First-principles data

crystal	symmetry	system	theory	remark	smallest-magnitude principal value of the ¹⁷O hyperfine tensor [MHz]	principal component of A(¹⁷O) with the second-largest magnitude [MHz]	oxygen-17 hyperfine interaction tensor eigenvalue farthest from zero [MHz]	core-polarization contribution to the ¹⁷O isotropic hyperfine coupling constant [MHz]
quartz (silicon(IV) oxide)	P3221, #154	boron–carbon defect pair (B_Si–C_Si), charge 0, spin 1/2, about C1 symmetry, nucleus: O with 2 Si at 1.60 to 1.62 Å, 2.55 Å from the atom with the most spin	HSE06	-	-12.0	-12.4	-26.5	3.33
zinc monoxide (ZnO)	-	platinum substituting for zinc (Pt_Zn), charge +1, spin 1/2, about Cs symmetry, nucleus: O with 4 Zn at 1.97 to 1.98 Å, 5.2 Å from the atom with the most spin, mean of 2 alike	HSE06	rough, as it's sensitive to the k-mesh	-2.70	-2.71	-6.14	0.85
anatase TiO2	I41/amd	Fe on Ti's site, charge 0, spin 2, about D2d symmetry, nucleus: O with 3 Ti at 1.93 to 1.98 Å, 3.85 Å from the atom with the most spin, mean of 8 alike	HSE06	-	0.09	0.15	-0.53	0.05
bixbyite diindium trioxide	-	interstitial oxygen (O_i), charge -1, spin 1/2, about C1 symmetry, nucleus: O with 4 In at 2.14 to 2.21 Å, 2.67 Å from the atom with the most spin	HSE06	this charge is never the stable one	-1.87	-2.09	-25.5	6.46
corundum (aluminum(III) oxide)	-	fluorine–hydrogen defect pair (F_O–H_i), charge +1, spin 1/2, about C1 symmetry, nucleus: O with 4 Al at 1.86 to 1.98 Å and 1 H at 2.05 Å, 2.05 Å from the atom with the most spin	HSE06	this charge is never the stable one	-21.0	-21.0	-44.0	5.61
β-gallium sesquioxide	C2/m, #12	nitrogen–vacancy defect pair (N_O–V_Ga), charge -1, spin 1/2, on the Ga site with 4 O at a mean 1.84 Å and the O site with 3 Ga at a mean 1.87 Å, about C1 symmetry, nucleus: O with 3 Ga at 1.89 to 1.94 Å, 2.62 Å from the atom with the most spin	HSE06	this charge is never the stable one	-7.41	-7.57	-20.0	3.00
baddeleyite (zirconium(IV) oxide)	-	lanthanum substituting for zirconium (La_Zr), charge +2, spin 3/2, about C1 symmetry, nucleus: O with 3 Zr at 2.09 to 2.27 Å and 1 O at 2.31 Å, 5.33 Å from the atom with the most spin	HSE06	a lower, rearranged state exists	3.84	4.33	-63.2	19.4
hafnium zirconate (HfZrO4)	Pc, #7	fluorine substituting for oxygen (F_O), polar orthorhombic phase, Hf and Zr in alternate (001) planes, charge 0, spin 1/2, on the O site with 1 Hf and 2 Zr at a mean 2.11 Å, about C1 symmetry, nucleus: O with 2 Zr at 2.01 to 2.21 Å and 1 Hf at 2.09 Å, 2.21 Å from the atom with the most spin	HSE06	-	-0.13	0.32	-11.1	2.11
monoclinic hafnium(IV) oxide	-	copper substituting for hafnium (Cu_Hf), charge -2, spin 1/2, about C1 symmetry, nucleus: O with 1 Cu at 1.91 Å and 2 Hf at 1.99 to 2.09 Å, 1.91 Å from the atom with the most spin	HSE06	-	-32.8	-32.9	-63.8	7.56
β-trisilicon tetranitride	-	oxygen interstitial (O_i), charge +1, spin 1/2, about C1 symmetry, nucleus: O with 1 N at 1.30 Å and 1 Si at 1.66 Å, part of the defect, 1.3 Å from the atom with the most spin	HSE06	-	-9.87	-11.8	-133	31.5
sinoite (disilicon dinitride oxide)	-	nitrogen vacancy (V_N), charge +2, spin 1/2, about C1 symmetry, nucleus: O with 2 Si at 1.59 to 1.65 Å, 1.59 Å from the atom with the most spin	HSE06	this charge is never the stable one	-20.3	-20.8	-42.4	5.49
indium gallium zinc oxide (InGaZnO4)	P2/m, #10	aluminum–vacancy defect pair (Al_Ga–V_Ga), Ga and Zn ordered in rows, charge -2, spin 1/2, about Cs symmetry, nucleus: O with 1 Al at 1.81 Å and 2 Zn at 1.90 Å, 2.57 Å from the atom with the most spin	HSE06	-	-5.43	-5.60	-77.3	20.2
rutile germanium(IV) oxide	-	nitrogen substituting for oxygen (N_O), charge 0, spin 1/2, about C2v symmetry, nucleus: O with 3 Ge at 1.88 to 1.92 Å, 2.69 Å from the atom with the most spin, mean of 4 alike	HSE06	-	-3.09	-3.34	-13.4	2.35
hexagonal La2O3	P-3m1	C on La's site, charge +3, spin 1, about C1 symmetry, nucleus: O with 5 La at 2.70 to 2.79 Å and 2 O at 2.94 to 2.99 Å, with the most spin	HSE06	a lower, rearranged state exists; not fully relaxed	44.5	44.8	-147	55.0
ZrSiO4	I41/amd	vacancy of O, charge -1, spin 1/2, about Cs symmetry, nucleus: O with 1 Si at 1.61 Å and 2 Zr at 2.21 to 2.26 Å, 2.26 Å from the atom with the most spin	HSE06	-	2.04	5.13	5.49	0.22
HfSiO4	I41/amd	vacancy of Si, charge +1, spin 3/2, about Cs symmetry, nucleus: O with 1 Si at 1.63 Å and 2 Hf at 2.15 to 2.31 Å, 2.19 Å from the atom with the most spin	HSE06	this charge is never the stable one; a lower, rearranged state exists; the state is in doubt; the ground state is unsure	-22.3	-22.4	-39.0	4.17
cubic Y2O3	Ia-3	vacancy of O next to a vacancy of O, charge +1, spin 1/2, about C2 symmetry, nucleus: O with 4 Y at 2.25 to 2.36 Å, 4.72 Å from the atom with the most spin, mean of 2 alike	HSE06	-	-3.05	-3.30	-6.44	0.55
tetragonal SrTiO3	I4/mcm	vacancy of Sr next to interstitial H, charge 0, spin 1/2, about C1 symmetry, nucleus: O with 2 Ti at 1.88 to 1.98 Å and 3 Sr at 2.70 to 2.78 Å, 2.76 Å from the atom with the most spin	HSE06	this charge is never the stable one; some of the distortion may be the host's own	0.08	0.24	-20.3	5.80